First-principles data

Task: estimate the PET-OMAD-S (machine-learned potential) result for STi(11-20) surface [P-6m2, No. 187] (9.7 Å film).
Answer: surface energy σ 1.77 J m⁻²

Task: estimate the SevenNet-0+D3(BJ) (machine-learned potential) result for O substituting for N (site 2 of 3) in GaAl5N6 [P31m] (1 in 18).
Answer: ΔE_sub -2.21 eV